[DFT-r2SCAN] GdCo3Ga2 (P6/mmm), neutral Ga vacancy, 36-atom cell, from the pure elements (remark: doubtful): formation energy = 2.29 eV
[r2SCAN+SOC] tetragonal DyBiV2O8 (I-4m2): magnetic moment per atom = 0.41 Bohr magnetons per atom
[DFT-r2SCAN] tetragonal Na2CuCl3 (I4/mmm): K0 = 35 GPa
[DFT-r2SCAN] monoclinic Mn8Os2SiGe (C2/m): cell volume per atom = 13.7 Å³ per atom
[DFT-r2SCAN] cubic Au (Im-3m), substitutional tin impurity, 1 out of 54: substitution energy E_sub = 0.17 eV
[DFT (LDA)] tetragonal CaMgInZn4 (I-4m2): computed energy band gap = 0.00 eV
[WC] stannite Cu2ZnGeSe4 (I-42m), manganese replacing zinc, 1 out of 4: total spin moment per cell = 4.926 μB, maximum site-projected spin moment = 4.481 μB
[DFT-PBEsol] orthorhombic Y5SbBi4 (Immm), (100) slab, film thickness 6.6 Å: work function Φ = 3.86 eV
[evGW@r2SCAN] monoclinic Rb2Cd2OSe2 (C2/m), phosphorus replacing selenium, 1 out of 8 (remark: doubtful): computed widest DOS gap near the Fermi level EF = 1.132 eV, computed HOMO-LUMO energy gap ΔEHL = 1.132 eV
[DFT (LDA)] In3Al2Sb5 (I-4m2), (100) surface, 4.5 Å film: E_vac − E_CBM = 3.99 eV
[BEEF-vdW] alpha-NdB3O6, (100) slab, film thickness 7.9 Å: magnetic moment per atom = 0.30 Bohr magnetons per atom
[DFT-r2SCAN] Ruddlesden–Popper Sr4Ti3O10, bromine replacing oxygen (site 1 of 4), doped with 5% bromine (remark: doubtful: the moment doesn't fit the electron count, so bands are partly filled on this k-mesh): total spin moment per cell = 0.750 μB, maximum site-projected spin moment = 0.114 μB
[DFT-PBEsol] orthorhombic Sc4Cu5Ag (Amm2): average DOS within approximately ±0.4 eV of the Fermi level = 0.651 states/eV per atom, largest normal-mode wavenumber at the simulation cell's Brillouin-zone center = 253.4 cm⁻¹, enthalpy of mixing ΔH_mix from the I4/mmm end members Sc2Ag3 and Sc2Cu3 = 18.59 meV per atom
[DFT-HSE06] Cu2SnS2Se (Cmc21), (110) surface, 5.8 Å film: ionization energy = 5.72 eV
[DFT-r2SCAN] rhombohedral Ca6MoWO12 (R-3) (remark: doubtful): electron effective mass m* = 4.35 m_e
[BEEF-vdW] Y2CuZn4Ga3 (P-4m2): computed energy band gap = 0.00 eV
[TASK] SrAl2Te4, (100) film, about 12 Å thick, orientation given in the ordered crystal's axes, with selenium in place of the outermost tellurium: ionization energy = 5.72 eV
[DFT-r2SCAN] hexagonal Ca2Au3Bi (P6/mmm), magnesium replacing calcium (next to 8 Au, 4 Bi and 2 Ca), doped with 25% magnesium: c-axis length = 3.514 angstrom
[PET-OMat-S (machine-learned potential)] rhombohedral B4P2AsSb (R3m): second-order elastic constant C44 = 102.1 GPa, Poisson's ratio (Hill) = 0.165, HV (empirical estimate) = 16.88 GPa, aggregate compressional wave velocity VP = 7.873 km s⁻¹, polycrystalline shear wave velocity = 4.986 km s⁻¹, θD^el = 678.6 K
[DFT-PBEsol] tetragonal Zn2SnSiAs4 (I-42m), (100) slab, film thickness 11.4 Å: E_vac − E_CBM = 4.65 eV
[r2SCAN+rVV10+SOC] AuCoS2 (P2/c), neutral S-on-Au antisite, 32-atom cell, from the pure elements (remark: doubtful: it includes the strain energy of another functional's geometry): formation energy = 0.68 eV
[DFT-HSE06] rhombohedral Ti3PtSe6 (R-3), neutral titanium-site vacancy (site 2 of 2), 30 atoms/cell: average DOS within approximately ±0.4 eV of the Fermi level = 0.371 states/eV per atom
[DFT-PBEsol] triclinic CoPt4Cu5 (P-1), (100) slab, film thickness 8.5 Å: magnetic moment per atom = 0.28 Bohr magnetons per atom
[DFT-r2SCAN] CsCl-type CoSi, magnesium replacing cobalt, 1 out of 16: average DOS within approximately ±0.4 eV of the Fermi level = 0.515 states/eV per atom, degree of spin polarisation around EF = -55.02 %, total spin moment per cell = 12.67 μB, maximum site-projected spin moment = 0.985 μB